First-principles data

| Compound | System | Method | Remark | Result |
|---|---|---|---|---|
| W-site Sn in amorphous WN | mean value over the sites sampled | RPBE on r2SCAN geometries | not checked against measurements; a learned potential made the glass; only 2 sites gave a value; sites were chosen for an easy hop of the host's atom | Eb(solute–V_W), neighbouring pair, positive for attraction 0.40 eV; activation energy offset from tungsten self-diffusion by vacancy hopping (migration energy difference minus vacancy binding energy) -1.23 eV |
| Cu on W's site in amorphous W39Si23N38 | mean over sites | r²SCAN | not checked against measurements; a learned potential made the glass; some hops differ from the host atom's; sites were chosen for an easy hop of the host's atom | Eb(solute–V_W), neighbouring pair, positive for attraction 0.19 eV; activation energy offset from tungsten self-diffusion by vacancy hopping (migration energy difference minus vacancy binding energy) -0.89 eV |
| Al on W's site in amorphous WN | mean over sites | PBEsol on r2SCAN geometries | not checked against measurements; a learned potential made the glass; only 1 site gave a value; sites were chosen for an easy hop of the host's atom | Eb(solute–V_W), neighbouring pair, positive for attraction -0.72 eV; activation energy offset from tungsten self-diffusion by vacancy hopping (migration energy difference minus vacancy binding energy) -0.92 eV |
| Mo on W's site in amorphous W64B20N16 | mean over sites | RPBE on r2SCAN geometries | not checked against measurements; a learned potential made the glass; sites were chosen for an easy hop of the host's atom | Eb(solute–V_W), neighbouring pair, positive for attraction 0.02 eV; vacancy-mediated migration barrier into an adjacent W vacancy 0.63 eV; activation energy offset from tungsten self-diffusion by vacancy hopping (migration energy difference minus vacancy binding energy) -0.15 eV |
| W-site Ir in amorphous W2C | mean value over the sites sampled | RPBE on r2SCAN geometries | not checked against measurements; a learned potential made the glass; sites were chosen for an easy hop of the host's atom | Eb(solute–V_W), neighbouring pair, positive for attraction -0.16 eV; vacancy-mediated migration barrier into an adjacent W vacancy 0.48 eV; activation energy offset from tungsten self-diffusion by vacancy hopping (migration energy difference minus vacancy binding energy) -0.18 eV |
| W-site B in amorphous W2N | mean value over the sites sampled | RPBE on r2SCAN geometries | not checked against measurements; a learned potential made the glass; some hops differ from the host atom's; only 1 site gave a value; sites were chosen for an easy hop of the host's atom | Eb(solute–V_W), neighbouring pair, positive for attraction 0.10 eV; activation energy offset from tungsten self-diffusion by vacancy hopping (migration energy difference minus vacancy binding energy) -0.12 eV |
| W-site Ga in amorphous W2N | mean value over the sites sampled | r²SCAN | not checked against measurements; a learned potential made the glass; sites were chosen for an easy hop of the host's atom | Eb(solute–V_W), neighbouring pair, positive for attraction 0.04 eV |
| W-site Au in amorphous W2C | mean value over the sites sampled | r²SCAN | not checked against measurements; a learned potential made the glass; only 1 site gave a value; sites were chosen for an easy hop of the host's atom | Eb(solute–V_W), neighbouring pair, positive for attraction -0.78 eV; activation energy offset from tungsten self-diffusion by vacancy hopping (migration energy difference minus vacancy binding energy) 0.85 eV |
| W-site Ru in amorphous Ru46W28N26 | mean value over the sites sampled | PBEsol on r2SCAN geometries | not checked against measurements; a learned potential made the glass; only 2 sites gave a value; sites were chosen for an easy hop of the host's atom | Eb(solute–V_W), neighbouring pair, positive for attraction 0.10 eV |
| W-site Si in amorphous WSi2 | mean value over the sites sampled | r²SCAN | not checked against measurements; a learned potential made the glass; some hops differ from the host atom's; the glass settled further at some sites; sites were chosen for an easy hop of the host's atom | Eb(solute–V_W), neighbouring pair, positive for attraction 0.75 eV; activation energy offset from tungsten self-diffusion by vacancy hopping (migration energy difference minus vacancy binding energy) -1.76 eV |